1. silver(III) oxide [Fdd2, No. 43], thulium substitutional on silver, chemical potential limit: equilibrium with host decomposition phases: r2SCAN with HSE06 band edges defect formation energy of the +2 charge state for E_F at the valence band edge -1.06 eV, defect formation energy of the +1 charge state for E_F at the valence band edge -0.32 eV, defect formation energy of the 0 charge state for E_F at the valence band edge 0.64 eV
2. wurtzite zinc oxide, lithium diffusing interstitially, singly positive: RPA+ on r2SCAN's orbitals (remark: this method missed its lab check) E_m along [0 0 1] 0.68 eV
3. Ba2LaTaO6 [C2/m], Ti on Ta's site, in the growth that favours it most: r2SCAN with HSE06 band edges defect formation energy of the -2 charge state for E_F at the valence band edge 7.68 eV
4. Ga2TeSe4 [I4/m, No. 87], selenium-site vacancy: r2SCAN+rVV10 with HSE06 band edges N_unpaired (q = +2) 0.00, N_unpaired (q = 0) 0.00, N_unpaired (q = -1) 1
5. zinc-blende Si0.5Ge0.5 [F-43m, No. 216], defect pair of a germanium-site vacancy and interstitial fluorine, alloy in an ordered configuration: HSE06 (remark: v_Ge–F_i can rearrange into a lower defect; shallow levels aren't counted) most negative stable charge state -2 e
6. monoclinic hafnia [P21/c, No. 14], defect pair of a barium substitutional on hafnium and a barium substitutional on hafnium: r2SCAN (remark: a lower state of Ba_Hf–Ba_Hf(+1) may be missing; the host may rearrange around Ba_Hf(+1); a lower state of Ba_Hf(+1) may be missing; the host may rearrange around Ba_Hf(0)) binding energy E_b for (Ba(Hf)–Ba(Hf)) (q = +1) from Ba(Hf) (q = 0) + Ba(Hf) (q = +1) (isolated defects minus complex) 1.85 eV
7. α-silver(II) fluoride [Pbca, No. 61], (100) surface, half a plane of Ag termination above F: r2SCAN local moment on the silver atoms nearest the surface 0.52 μ_B
8. Ca2NI [P63/mmc, No. 194], (0001) surface, half a plane of I termination above Ca: r2SCAN energy of occupied surface states above the valence band maximum 0.13 eV, lowest empty surface level below the bottom of the conduction band 0.35 eV, mean of the two principal surface stresses (tension positive) 0.9 N/m